Calculated properties

Calculations on amorphous C (density 3.639 g/cm³) with r²SCAN+rVV10 (remark: a learned potential made the glass) yield a Young's modulus of 1130 GPa, a mean coordination of 3.96, a mean bond length of 1.506 Å, a formation energy of 0.614 eV/atom and a pressure of 42 GPa.
With r²SCAN with HSE06's shift, we obtain for amorphous Ge₁₆Sb₉Se₅₉Te₁₆ (remark: a learned potential made the glass; this method failed a lab check: Tauc gap, between like materials) a theoretical Tauc gap of 1.33 eV.
Calculations on amorphous 66.7SiO₂–20K₂O–13.3P₂O₅ (mol%) with r²SCAN with HSE06's shift (remark: a learned potential made the glass) yield a theoretical Tauc gap of 6.72 eV and a refractive index at 633 nm of 1.481.
Calculations on amorphous 75.8SiO₂–24.2Y₂O₃ (mol%) with r²SCAN with HSE06's shift (remark: a learned potential made the glass) yield a theoretical Tauc gap of 6.45 eV and a refractive index at 633 nm of 1.687.
Calculations on amorphous Ge₁₅S₅₀Te₃₅ with r²SCAN with HSE06's shift (remark: a learned potential made the glass; this method failed a lab check: Tauc gap, between like materials) yield a theoretical Tauc gap of 0.971 eV.
With r²SCAN with HSE06's shift, we obtain for amorphous Si oxynitride with 54% N (remark: a learned potential made the glass) a theoretical Tauc gap of 4.85 eV and a refractive index at 633 nm of 1.818.
With r²SCAN+rVV10, we obtain for amorphous Si₀.₈₃Al₀.₁₇O₁.₇₇₅N₀.₀₉₃ (remark: a learned potential made the glass) a density of 2.421 g/cm³, a Young's modulus of 85.7 GPa, a mean coordination of the cations of 4.01, a mean bond length of 1.650 Å and a formation energy of -2.86 eV/atom.
Calculations on amorphous Si₁₅As₅Te₅₀S₃₀ with r²SCAN with HSE06's shift (remark: a learned potential made the glass; this method failed a lab check: Tauc gap, between like materials) yield a theoretical Tauc gap of 0.846 eV.
With hybrid DFT (HSE06), we obtain for amorphous Ge40S60 (remark: a learned potential made the glass) a theoretical gap without tail states of 2.57 eV.
Calculations on melt-quenched amorphous Si₃₈.₉O₂₇.₅N₃₃.₆ with r²SCAN+rVV10 (remark: a learned potential made the glass) yield a density of 2.822 g/cm³, a Young's modulus of 177 GPa, a mean coordination of the cations of 3.99, a mean bond length of 1.699 Å and a formation energy of -1.79 eV/atom.
With DFT (r2SCAN), we obtain for amorphous B₀.₅₂Si₀.₄₈O₁.₁₆N₀.₃₈₇ (remark: a learned potential made the glass) a static dielectric constant of 4.57.
Calculations on amorphous Ge₁₉Sb₈S₆₄.₂Te₈.₈ with a learned potential yield a density of 3.093 g/cm³ and a number density of 33.68 atoms/nm³.
Calculations on amorphous Zr72Nb28 oxide with r²SCAN with HSE06's shift (remark: a learned potential made the glass) yield a theoretical Tauc gap of 4.36 eV and a refractive index at 633 nm of 2.240.
Calculations on amorphous Al70Si25B5 oxide with r²SCAN with HSE06's shift (remark: a learned potential made the glass) yield a theoretical Tauc gap of 6.00 eV and a refractive index at 633 nm of 1.637.
Calculations on amorphous Ge₁₅As₁₃Sn₆Se₆₆ with r²SCAN+rVV10 (remark: a learned potential made the glass) yield a density of 4.344 g/cm³, a Young's modulus of 14.5 GPa, a mean coordination of 2.56, a mean bond length of 2.428 Å and a formation energy of -0.155 eV/atom.
With r²SCAN with HSE06's shift, we obtain for amorphous H₄₀Si₃₃N₁₇O₁₀ (density 2.318 g/cm³) (remark: a learned potential made the glass; this method failed a lab check: refractive index) a refractive index at 633 nm of 2.098.
With DFT (r2SCAN), we obtain for amorphous 66.7SiO₂–26.7B₂O₃–6.7Li₂O (mol%) (remark: a learned potential made the glass) a static dielectric constant of 4.17.
With r²SCAN+rVV10, we obtain for amorphous 62Nb₂O₅–38La₂O₃ (mol%) (remark: a learned potential made the glass) a density of 5.317 g/cm³, a Young's modulus of 77.9 GPa, a mean coordination of the cations of 6.42, a mean bond length of 2.218 Å and a formation energy of -3.23 eV/atom.
With r²SCAN+rVV10, we obtain for amorphous Ge17Se55Te28 (remark: a learned potential made the glass) a density of 4.664 g/cm³, a Young's modulus of 16.0 GPa, a mean coordination of 2.37, a mean bond length of 2.482 Å and a formation energy of -0.0599 eV/atom.
Calculations on amorphous 70B₂O₃–30Li₂O (mol%) with r²SCAN+rVV10 (remark: a learned potential made the glass) yield a mean bond length of 1.615 Å and a formation energy of -2.52 eV/atom.
With r²SCAN+D3, we obtain for amorphous As₂₄Sb₂₂Ga₁₁.₅S₄₂.₅ (remark: a learned potential made the glass) a theoretical gap without tail states of 1.51 eV.
Calculations on amorphous C₆₃Si₂₉H₈ (density 1.971 g/cm³) with r²SCAN+rVV10 (remark: a learned potential made the glass) yield a Young's modulus of 132 GPa, a mean bond length of 1.774 Å, a formation energy of 0.461 eV/atom and a pressure of -2.5 GPa.
With r²SCAN with HSE06's shift, we obtain for amorphous 78.8SiO₂–16.4B₂O₃–4.8Al₂O₃ (mol%) (remark: a learned potential made the glass) a theoretical Tauc gap of 7.76 eV and a refractive index at 633 nm of 1.461.
Calculations on Mo₅₅B₄₀Ti₅ glass with DFT (r2SCAN) (remark: a learned potential made the glass) yield a density of 8.255 g/cm³, a mean coordination of 11.5, a mean bond length of 2.575 Å and a formation energy of -0.134 eV/atom.